First-principles data

formula & symmetry & case & functional & remark & result \\
\hline
SiH3N(CH3)2 adsorbed on Si-terminated NbSi2(10-12) precovered with 3.9 CH3O per nm² & - & 1.53 nm² cell & rev-vdW-DF2 & this method missed its lab check on clean surfaces; an adsorbed state may be short-lived & adsorption energy (negative values indicate binding) -1.19 eV \\
CH3CH2OH adsorbed on Ru(0001) precovered with 2.9 PF3 per nm² & - & 1.02 nm² cell & rev-vdW-DF2 & - & d_min(O–Ru), adsorbate O to surface Ru 2.25 angstrom; longest C–H bond in the adsorbed species 1.11 angstrom; C–C bond length in the adsorbate 1.51 angstrom; d(C–O) in the adsorbate 1.47 angstrom; d(O–H) in the adsorbate 0.98 angstrom \\
Ga-Zn-O in the amorphous phase (Ga:Zn at. ratio 1:2) & - & Ga atom (bonded to 4 O at 1.82 to 1.89 Å), quenched sample no. 3, free of defects & LAK on r2SCAN geometries & such values missed their lab check; a learned potential made the glass & ⁷¹Ga NMR quadrupolar coupling parameter C_Q -19.4 MHz \\
In-Zn-O in the amorphous phase (In:Zn at. ratio 1:3) & - & O atom (bonded to 1 In and 3 Zn; to 3 Zn without the defect; 2.47 Å from the defect) at interstitial H (charge -1; as a hydroxyl; nearest metals In at 2.6 Å, Zn at 2.7 Å, In at 2.7 Å, Zn at 2.9 Å and Zn at 2.9 Å) & DFT-r2SCAN & such values missed their lab check; a learned potential made the glass; it may ionize in a larger cell; metals trap two of the electrons, and in HSE06 such forms are almost never as stable as charge +1; includes a lasting rearrangement of the glass & ¹⁷O quadrupole coupling constant (C_Q) -2.40 MHz; electric-field-gradient (EFG) asymmetry η 0.85 \\
H/Si(100)-(2×1) with one H at each end of every dimer & - & reaction Si-H* + Ta(NMe2)5 → Si-NMe2* + TaH(NMe2)4 (ligand's swap with surface hydrogen), computational cell spanning 1.18 nm^2 & rev-vdW-DF2//r2SCAN+rVV10 & not checked against measurements & E(TS) − E(adsorbed reactants) 1.19 eV; transition-state energy relative to the separated reactants 0.39 eV; reverse activation barrier E_a,r with respect to the adsorbed products 0.28 eV; overall ΔE‡ including the desorption step (greatest rise from any state to any that follows it) 1.19 eV \\
diplatinum silicide & I4/mmm, No. 139 & freestanding 0.33 nm (101) film, 3 atomic planes, both surfaces ending in Pt 0.82 Å above the adjacent Si plane as cut & DFT-r2SCAN & - & relaxed interlayer distance between layers 1 and 2 from the top 0.668 angstrom; relaxed interlayer distance between layers 2 and 3 from the top 0.668 angstrom \\
excess helium atom in a-Ta4N5 & - & in one cell, at the highest saddle of the easiest endless path, with nearby atoms Ta 1.88, N 2.10, Ta 2.11, Ta 2.28 Å away & DFT-r2SCAN & a learned potential made the glass & Bader charge on He -0.12 e; est. partial vol. of He 6.2 Å^3; maximum host-atom displacement (Ta atom) 0.36 angstrom \\
a 3-atom Co cluster on bare AlN(10-10) & - & lowest heaped or upright form & r2SCAN+rVV10 & - & closest Co···Co contact within the cluster 2.22 angstrom; distance to the nearest surface N atom 1.98 angstrom; Bader charge transfer from the cluster to the support (positive when the cluster loses electrons) -0.12 e; Hirshfeld-partitioned net spin moment on the supported cluster 5.1 μB; cluster–substrate binding energy excluding the relaxation of the detached cluster (positive = bound) 4.56 eV \\
monoclinic HfO2 & P21/c & Sn on Hf's site next to Sr on Hf's site, charge -1, spin 1/2, about C1 symmetry, nucleus: Sn with 6 O at 1.99 to 2.14 Å, part of the defect, 2.78 Å from the atom with the most spin & DFT-HSE06 & this charge is never the stable one; the isotropic part lacks core polarization & A(¹¹⁹Sn) principal value (smallest in magnitude) 106 MHz; principal ¹¹⁹Sn hyperfine coupling constant of intermediate magnitude 109 MHz; largest-magnitude principal value of the ¹¹⁹Sn hyperfine tensor 122 MHz \\
A-type lanthana & - & complex of a nitrogen substitutional on oxygen and hydrogen at an interstitial site, charge +1, spin 1/2, on the O site with 6 La at a mean 2.73 Å, about C1 symmetry, nucleus: La with 6 O at 2.27 to 2.69 Å, 1 H at 2.52 Å and 1 N at 2.92 Å, 2.92 Å from the atom with the most spin & r2SCAN on HSE06 geometries & this charge is never the stable one; the isotropic part lacks core polarization & ¹³⁹La isotropic hyperfine coupling constant 11.3 MHz; anisotropic HF constant b of ¹³⁹La (defined by A∥ = a + 2b) 18.7 MHz \\
hydrogen interstitial (H_i) in the vicinity of the interface between HfO2/SiO2 and Si0.75Ge0.25(001) coherently strained to silicon & - & 0.1 Å into the Si0.75Ge0.25 from interface 1, the upper (001) face of Si0.75Ge0.25 against SiO2, bonded to 1 Ge + 1 Si at charge +1, bonded to 1 Si at charge -1 & DFT-r2SCAN & one site in one model; the same calculation in HSE06 missed its lab check & effective correlation energy U_eff at charge state 0 0.22 eV \\
baddeleyite (zirconium dioxide) & - & vanadium substitutional on zirconium, charge -2, spin 3/2, about C1 symmetry, nucleus: O with 3 Zr at 2.08 to 2.15 Å, 2.71 Å from the atom with the most spin & DD-PBE0 on HSE06 geometries & - & ¹⁷O A_iso -7.00 MHz; ¹⁷O anisotropic HFCC A_aniso (A∥ = A_iso + 2A_aniso) -1.00 MHz; C_Q(¹⁷O) 1.80 MHz; ∫(ρ↑ − ρ↓) dV over the atom's Voronoi cell 0.028 electrons \\